Crystal	Symmetry	System	Theory	Remark	Result	observed
YPbPS	P4/mmm, #123	-	RPBE	-	elastic stiffness coefficient c44 26.87 GPa	-
InAlSb2	R3m, #160	-	PET-OMAD-S (machine-learned potential)	-	elastic stiffness coefficient c44 22.04 GPa; Poisson's ratio (Voigt–Reuss–Hill average) 0.275; empirically estimated Vickers hardness 3.756 GPa; longitudinal sound velocity vl (polycrystalline) 3.990 km s⁻¹; transverse sound velocity vt of the polycrystalline aggregate 2.222 km s⁻¹; elastic-constant Debye temperature TD 232.6 K	-
YAgSeTe	R3m, #160	-	PET-OMat-S+D3(BJ) (machine-learned potential)	-	elastic stiffness coefficient c44 15.38 GPa	-
cubic perovskite potassium lead tribromide	Pm-3m, #221	-	GGA-PBEsol	-	elastic stiffness coefficient c44 2.82 GPa; Poisson's ratio (Voigt–Reuss–Hill average) 0.340	-
Mn6ZnGaC2	P4/mmm, #123	-	MACE-MPA-0 (machine-learned potential)	-	elastic stiffness coefficient c44 82.82 GPa	-
NaCrSSe	R3m, #160	-	PET-OMat-S (machine-learned potential)	-	elastic stiffness coefficient c44 24.98 GPa; Poisson's ratio (Voigt–Reuss–Hill average) 0.253; longitudinal sound velocity vl (polycrystalline) 4.885 km s⁻¹; transverse sound velocity vt of the polycrystalline aggregate 2.808 km s⁻¹; elastic-constant Debye temperature TD 344.6 K	-
Hf3ZrMo8	R3m, #160	-	PET-OMAD-S (machine-learned potential)	-	elastic stiffness coefficient c44 42.45 GPa	-
Fe4C	Pm-3m, #221	-	LDA	doubtful	elastic stiffness coefficient c44 111.8 GPa; Poisson's ratio (Voigt–Reuss–Hill average) 0.276; longitudinal sound velocity vl (polycrystalline) 7.747 km s⁻¹; transverse sound velocity vt of the polycrystalline aggregate 4.306 km s⁻¹; elastic-constant Debye temperature TD 669.8 K	-
HfCr5CN5	P3m1, #156	-	MACE-MPA-0 (machine-learned potential)	-	elastic stiffness coefficient c44 130.1 GPa; Poisson's ratio (Voigt–Reuss–Hill average) 0.293; longitudinal sound velocity vl (polycrystalline) 7.156 km s⁻¹; transverse sound velocity vt of the polycrystalline aggregate 3.870 km s⁻¹; elastic-constant Debye temperature TD 619.5 K	-
MnTa2Fe	P4/mmm, #123	-	SevenNet-l3i5 (machine-learned potential)	-	elastic stiffness coefficient c44 27.98 GPa; Poisson's ratio (Voigt–Reuss–Hill average) 0.430; longitudinal sound velocity vl (polycrystalline) 4.358 km s⁻¹; transverse sound velocity vt of the polycrystalline aggregate 1.530 km s⁻¹; elastic-constant Debye temperature TD 214.5 K	-
InGaPSb	P3m1, #156	on the lattice of InGaAsSb	GGA-PBE	-	elastic stiffness coefficient c44 22.75 GPa	-
Li3Zn	Fm-3m, #225	-	GGA-PBEsol	-	elastic stiffness coefficient c44 21.89 GPa; Poisson's ratio (Voigt–Reuss–Hill average) 0.336	-
MnCoS2	R-3m, #166	-	PET-OMat-S (machine-learned potential)	-	elastic stiffness coefficient c44 40.91 GPa; Poisson's ratio (Voigt–Reuss–Hill average) 0.274; longitudinal sound velocity vl (polycrystalline) 5.219 km s⁻¹; transverse sound velocity vt of the polycrystalline aggregate 2.911 km s⁻¹; elastic-constant Debye temperature TD 392.8 K	-
SrMnPbBi	I4/mmm, #139	-	MACE-MPA-0 (machine-learned potential)	not the ground state	elastic stiffness coefficient c44 15.26 GPa	-
LiSr3TaO6	R-3c, #167	-	SevenNet-l3i5 (machine-learned potential)	-	elastic stiffness coefficient c44 42.90 GPa; Poisson's ratio (Voigt–Reuss–Hill average) 0.280; longitudinal sound velocity vl (polycrystalline) 5.237 km s⁻¹; transverse sound velocity vt of the polycrystalline aggregate 2.895 km s⁻¹; elastic-constant Debye temperature TD 393.5 K	-
Ag2Ga3	P-3m1, #164	-	MACE-MPA-0 (machine-learned potential)	-	elastic stiffness coefficient c44 4.14 GPa; Poisson's ratio (Voigt–Reuss–Hill average) 0.459; longitudinal sound velocity vl (polycrystalline) 2.999 km s⁻¹; transverse sound velocity vt of the polycrystalline aggregate 0.827 km s⁻¹; elastic-constant Debye temperature TD 104.1 K	-
CuGa2SiN4	P-6m2	-	MACE-MPA-0 (machine-learned potential)	-	elastic stiffness coefficient c44 46.60 GPa	-
platinum disulfide	P-3m1, #164	-	PBE+D3(BJ)	-	elastic stiffness coefficient c44 49.07 GPa	-
Mg2ZrGeO6	R3, #146	-	rigid-ion Morse (force field)	-	elastic stiffness coefficient c44 57.27 GPa; Poisson's ratio (Voigt–Reuss–Hill average) 0.297; longitudinal sound velocity vl (polycrystalline) 7.504 km s⁻¹; transverse sound velocity vt of the polycrystalline aggregate 4.035 km s⁻¹; elastic-constant Debye temperature TD 605.3 K	-
Al2B3Sb5	R3m	-	PET-OMat-S (machine-learned potential)	-	elastic stiffness coefficient c44 30.22 GPa; Poisson's ratio (Voigt–Reuss–Hill average) 0.267; empirically estimated Vickers hardness 5.502 GPa; longitudinal sound velocity vl (polycrystalline) 4.754 km s⁻¹; transverse sound velocity vt of the polycrystalline aggregate 2.679 km s⁻¹; elastic-constant Debye temperature TD 313.2 K	-
ScAlN2	P3m1	-	PET-OMat-S (machine-learned potential)	-	elastic stiffness coefficient c44 63.42 GPa; Poisson's ratio (Voigt–Reuss–Hill average) 0.326; longitudinal sound velocity vl (polycrystalline) 8.508 km s⁻¹; transverse sound velocity vt of the polycrystalline aggregate 4.324 km s⁻¹; elastic-constant Debye temperature TD 620.2 K	-
beta-tin nitride	-	-	GGA-PBEsol	-	elastic stiffness coefficient c44 33.39 GPa; Poisson's ratio (Voigt–Reuss–Hill average) 0.371; empirically estimated Vickers hardness 4.851 GPa; longitudinal sound velocity vl (polycrystalline) 5.150 km s⁻¹; transverse sound velocity vt of the polycrystalline aggregate 2.334 km s⁻¹; elastic-constant Debye temperature TD 307.2 K	Sn3N4 (γ, spinel, Fd-3m): Vickers hardness 11 GPa
Al2AsSb	P3m1	-	PET-OMat-S+D3(BJ) (machine-learned potential)	-	elastic stiffness coefficient c44 25.88 GPa	-
Mn3Cu3CdAl5	P4mm, #99	-	MACE-MPA-0 (machine-learned potential)	-	elastic stiffness coefficient c44 82.90 GPa	-
alpha-chromium	-	-	GGA-PBE	doubtful	elastic stiffness coefficient c44 102.2 GPa; Poisson's ratio (Voigt–Reuss–Hill average) 0.288; longitudinal sound velocity vl (polycrystalline) 7.582 km s⁻¹; transverse sound velocity vt of the polycrystalline aggregate 4.133 km s⁻¹; elastic-constant Debye temperature TD 607.2 K	C44 100.8 GPa (bcc, single crystal, 298 K, adiabatic), Poisson's ratio 0.21 (293 K), longitudinal speed of sound 6.65 km/s (isotropic), transverse speed of sound 4.03 km/s (isotropic), Debye temperature 630 K (low-temperature value)
Ti2Nb2VN5	R3m, #160	-	MACE-MPA-0 (machine-learned potential)	-	elastic stiffness coefficient c44 181.0 GPa; Poisson's ratio (Voigt–Reuss–Hill average) 0.297; longitudinal sound velocity vl (polycrystalline) 8.078 km s⁻¹; transverse sound velocity vt of the polycrystalline aggregate 4.341 km s⁻¹; elastic-constant Debye temperature TD 672.1 K	-
Zr2NS	P4/mmm, #123	-	SevenNet-0 (machine-learned potential)	-	elastic stiffness coefficient c44 31.44 GPa; Poisson's ratio (Voigt–Reuss–Hill average) 0.377; longitudinal sound velocity vl (polycrystalline) 6.379 km s⁻¹; transverse sound velocity vt of the polycrystalline aggregate 2.839 km s⁻¹; elastic-constant Debye temperature TD 387.8 K	-
Cu2InGaO4	P-3m1, #164	-	MACE-MPA-0 (machine-learned potential)	-	elastic stiffness coefficient c44 27.30 GPa	-
Bi2RuFeO6	R3, #146	-	MACE-MPA-0 (machine-learned potential)	doubtful: the cell's symmetry or starting geometry may have kept it from a lower structure	elastic stiffness coefficient c44 45.57 GPa	-
Zr3Ti3Hg2	R32, #155	-	PET-OMat-S (machine-learned potential)	-	elastic stiffness coefficient c44 73.67 GPa; Poisson's ratio (Voigt–Reuss–Hill average) 0.261; longitudinal sound velocity vl (polycrystalline) 4.727 km s⁻¹; transverse sound velocity vt of the polycrystalline aggregate 2.687 km s⁻¹; elastic-constant Debye temperature TD 328.4 K	-
Zr3Si3N8	R-3m, #166	-	PET-OMat-S (machine-learned potential)	-	elastic stiffness coefficient c44 52.35 GPa; Poisson's ratio (Voigt–Reuss–Hill average) 0.367; longitudinal sound velocity vl (polycrystalline) 7.627 km s⁻¹; transverse sound velocity vt of the polycrystalline aggregate 3.497 km s⁻¹; elastic-constant Debye temperature TD 525.8 K	-
Fe2PdNi	P3m1	-	EAM (force field)	-	elastic stiffness coefficient c44 35.10 GPa; Poisson's ratio (Voigt–Reuss–Hill average) 0.358; longitudinal sound velocity vl (polycrystalline) 4.509 km s⁻¹; transverse sound velocity vt of the polycrystalline aggregate 2.118 km s⁻¹; elastic-constant Debye temperature TD 305.8 K	-